DFT results

r2SCAN predicts that HgMg3S3Te (R3m) (on the lattice of HgCd3S3Te) has a stiffness matrix element C33 of 72.09 GPa, a stiffness matrix element C44 of 15.90 GPa, a ν_VRH of 0.283, an aggregate compressional wave velocity VP of 4.077 km/s, a transverse elastic wave velocity in the polycrystal of 2.242 km/s and a θD^el of 245.6 K. PBEsol predicts that Pd₅Mg (#189) has a stiffness matrix element C33 of 259.1 GPa, a stiffness matrix element C44 of 47.39 GPa, a ν_VRH of 0.354, an aggregate compressional wave velocity VP of 4.783 km/s, a transverse elastic wave velocity in the polycrystal of 2.271 km/s and a θD^el of 309.6 K. rVV10 gives SbCl3 (P-31m) a stiffness matrix element C33 of 18.89 GPa, a stiffness matrix element C44 of 4.30 GPa and a ν_VRH of 0.307. HSE06 predicts that Y2As (P4/nmm) has a stiffness matrix element C33 of 183.5 GPa, a stiffness matrix element C44 of 48.26 GPa, a ν_VRH of 0.215, an aggregate compressional wave velocity VP of 4.969 km/s, a transverse elastic wave velocity in the polycrystal of 2.995 km/s and a θD^el of 338.5 K. PBEsol predicts that Y6CuAuAl4 (I4/mmm) has a stiffness matrix element C33 of 85.10 GPa, a stiffness matrix element C44 of 54.88 GPa, a ν_VRH of 0.308, an aggregate compressional wave velocity VP of 4.509 km/s, a transverse elastic wave velocity in the polycrystal of 2.376 km/s and a θD^el of 280.7 K. r2SCAN predicts that Nb₇Ru (#139) has a stiffness matrix element C33 of 296.8 GPa, a stiffness matrix element C44 of 46.02 GPa, a ν_VRH of 0.358, an aggregate compressional wave velocity VP of 5.525 km/s, a transverse elastic wave velocity in the polycrystal of 2.599 km/s and a θD^el of 336.7 K. PBEsol gives AgNi₂SbTe₄ (#121) a stiffness matrix element C33 of 71.69 GPa, a stiffness matrix element C44 of 10.47 GPa, a ν_VRH of 0.424, an aggregate compressional wave velocity VP of 3.346 km/s, a transverse elastic wave velocity in the polycrystal of 1.214 km/s and a θD^el of 136.4 K. r2SCAN predicts that beta-cristobalite SiO₂ (#122) has a stiffness matrix element C33 of 91.85 GPa, a stiffness matrix element C44 of 23.18 GPa, a ν_VRH of 0.063, an aggregate compressional wave velocity VP of 5.495 km/s, a transverse elastic wave velocity in the polycrystal of 3.753 km/s and a θD^el of 494.7 K. Measurements on SiO2 (amorphous) find a Poisson's ratio of 0.17, a transverse speed of sound of 3.76 km/s and a Debye temperature of 495 K (from elastic constants, low-temperature limit). Measurements on SiO2 (amorphous, fused quartz) find a longitudinal speed of sound of 5.94 km/s (298 K, Brillouin scattering). PBEsol predicts that Ba₅Ga₆ (#187) (in the Ba₅Al₆ lattice) has a stiffness matrix element C33 of 45.78 GPa, a stiffness matrix element C44 of 14.79 GPa, a ν_VRH of 0.211, an aggregate compressional wave velocity VP of 2.959 km/s, a transverse elastic wave velocity in the polycrystal of 1.790 km/s and a θD^el of 187.7 K. PBEsol predicts that Ta3MoC4 (I4/mmm) has a stiffness matrix element C33 of 766.6 GPa, a stiffness matrix element C44 of 166.3 GPa, a ν_VRH of 0.242, an aggregate compressional wave velocity VP of 6.926 km/s, a transverse elastic wave velocity in the polycrystal of 4.042 km/s and a θD^el of 604.7 K. HSE06 predicts that RbKSnCl₆ (#82) has a stiffness matrix element C33 of 14.14 GPa, a stiffness matrix element C44 of 1.31 GPa, a ν_VRH of 0.369, an aggregate compressional wave velocity VP of 2.160 km/s, a transverse elastic wave velocity in the polycrystal of 0.986 km/s and a θD^el of 106.1 K. PBEsol predicts that Ba₂PdTe (#166) has a stiffness matrix element C33 of 45.53 GPa, a stiffness matrix element C44 of 23.18 GPa, a ν_VRH of 0.284, an aggregate compressional wave velocity VP of 3.052 km/s, a transverse elastic wave velocity in the polycrystal of 1.675 km/s and a θD^el of 166.0 K. r2SCAN predicts that CoNiPd₂ (#187) has a stiffness matrix element C33 of 318.9 GPa, a stiffness matrix element C44 of 53.95 GPa, a largest single-site spin moment (m_max) of 2.135 μB, a ν_VRH of 0.343, an aggregate compressional wave velocity VP of 5.128 km/s and a transverse elastic wave velocity in the polycrystal of 2.507 km/s. r2SCAN gives NbSbO₅ (#129) a stiffness matrix element C33 of 124.4 GPa, a stiffness matrix element C44 of 41.42 GPa, a ν_VRH of 0.314, an aggregate compressional wave velocity VP of 5.655 km/s, a transverse elastic wave velocity in the polycrystal of 2.943 km/s and a θD^el of 405.0 K. r2SCAN predicts that W₃TiC₂Ge₂ (#156) (in the Nb₃TiC₂Ge₂ lattice) has a stiffness matrix element C33 of 227.3 GPa, a stiffness matrix element C44 of 87.66 GPa, a ν_VRH of 0.307, an aggregate compressional wave velocity VP of 4.713 km/s, a transverse elastic wave velocity in the polycrystal of 2.487 km/s and a θD^el of 342.8 K. r2SCAN gives Ti₂RuC (#194) a stiffness matrix element C33 of 411.9 GPa, a stiffness matrix element C44 of 32.54 GPa, a ν_VRH of 0.346, an aggregate compressional wave velocity VP of 6.769 km/s, a transverse elastic wave velocity in the polycrystal of 3.285 km/s and a θD^el of 472.6 K. PBEsol gives RbClF (#139) a stiffness matrix element C33 of 60.69 GPa, a stiffness matrix element C44 of 4.55 GPa, a ν_VRH of 0.316, an aggregate compressional wave velocity VP of 3.259 km/s, a transverse elastic wave velocity in the polycrystal of 1.690 km/s and a θD^el of 194.5 K. HSE06 gives Fr₂ZrH₆ (#164) a stiffness matrix element C33 of 13.74 GPa, a stiffness matrix element C44 of 7.23 GPa, a ν_VRH of 0.240, an aggregate compressional wave velocity VP of 2.107 km/s, a transverse elastic wave velocity in the polycrystal of 1.232 km/s and a θD^el of 146.0 K. PBEsol gives TaRhAl₅ (#123) a stiffness matrix element C33 of 244.8 GPa, a stiffness matrix element C44 of 77.65 GPa, a ν_VRH of 0.287, an aggregate compressional wave velocity VP of 6.032 km/s, a transverse elastic wave velocity in the polycrystal of 3.296 km/s and a θD^el of 434.4 K. r2SCAN gives RaPtCl₆ (#166) a stiffness matrix element C33 of 72.13 GPa, a stiffness matrix element C44 of 15.29 GPa, a ν_VRH of 0.303, an aggregate compressional wave velocity VP of 2.881 km/s, a transverse elastic wave velocity in the polycrystal of 1.532 km/s and a θD^el of 170.5 K. PBEsol predicts that BAl4As4Sb (I-4m2) has a stiffness matrix element C33 of 125.1 GPa, a stiffness matrix element C44 of 48.06 GPa, a ν_VRH of 0.271, a calculated Vickers hardness (empirical relation) of 6.074 GPa, an aggregate compressional wave velocity VP of 5.614 km/s and a transverse elastic wave velocity in the polycrystal of 3.148 km/s. LDA gives Co₂AlPb₂ (#164) a stiffness matrix element C33 of 55.14 GPa, a stiffness matrix element C44 of 8.33 GPa and a ν_VRH of 0.351. r2SCAN gives Hg₂BeSTe₂ (#119) a stiffness matrix element C33 of 73.39 GPa, a stiffness matrix element C44 of 25.35 GPa, a ν_VRH of 0.330, an aggregate compressional wave velocity VP of 3.349 km/s, a transverse elastic wave velocity in the polycrystal of 1.687 km/s and a θD^el of 185.8 K. LDA predicts that RbLiGeF6 (P312) has a stiffness matrix element C33 of 66.45 GPa, a stiffness matrix element C44 of 21.99 GPa, a ν_VRH of 0.337, an aggregate compressional wave velocity VP of 4.220 km/s, a transverse elastic wave velocity in the polycrystal of 2.091 km/s and a θD^el of 289.1 K.